First-principles data

compound, space group, system, functional, remark, result
L12-ordered CoPt3, -, "(001) biaxial strain, ε = +3%", hybrid DFT (HSE06), -, lowest optical phonon at the zone centre (negative if imaginary) 94.83 cm⁻¹
Zr2CO, R-3m, +1% [0001] uniaxial strain, DFT (r2SCAN), -, "density of states within about 0.2 eV of the Fermi level 0.286 states/eV per atom; mean Fermi velocity 6.609 10⁵ m/s; Drude plasma energy (mean over directions) 5.782 eV; Drude plasma energy (in the basal plane) 6.653 eV; Drude plasma energy (along c) 3.428 eV; resistivity times mean free path, ρλ (mean over directions) 12.40 10⁻¹⁶ Ω m²"
Cu7Co, Fm-3m, -, hybrid DFT (HSE06), not the ground state, volume 12 Å³/atom
Mn2CoIn, P4mm, -, hybrid DFT (HSE06), doubtful: it relaxed to a cell whose proportions differ from the given one's by over 8%, energy of formation 0.0 eV/atom
MgScTi, I4mm, -, PET-MAD-S 1.6 (machine-learned potential), -, shear modulus (Hill average) 29.32 GPa; Young's modulus (Hill average) 75.10 GPa; elastic constant C11 111.4 GPa; elastic constant C12 10.36 GPa; elastic constant C13 48.50 GPa; elastic constant C33 76.41 GPa
NbZr2, P6/mmm, lattice fixed to that of HfZr2, r2SCAN+D3(BJ)-ATM, -, computed band gap 0.0 eV
RuNi8, I4/mmm, -, MACE-MPA-0 (machine-learned potential), without LO-TO splitting, top optical phonon 244 cm-1
La2GaAl2Ge, P-6m2, -, rev-vdW-DF2, -, density of states within about 0.2 eV of the Fermi level 0.410 states/eV per atom; shear modulus (Hill average) 52.82 GPa; Young's modulus (Hill average) 126.2 GPa; elastic constant C11 149.4 GPa; elastic constant C12 40.21 GPa; elastic constant C13 38.48 GPa
Sr6Se3TeS2, C2/m, on the lattice of Ba6Se3TeS2, DFT (PBEsol), without LO-TO splitting, top optical phonon 164 cm-1
SnSi3, P-4m2, at 2 gigapascals, DFT (PBEsol), doubtful: the gap is so narrow that the bands may be crossed or inverted, computed smallest direct gap 0.372 eV
Zr3HfZn4, P4/mmm, -, MACE-MPA-0 (machine-learned potential), -, bulk modulus 106 GPa
InGa2AlSb4, P-42m, -, DD-r2SCANH, -, computed smallest direct gap 0.801 eV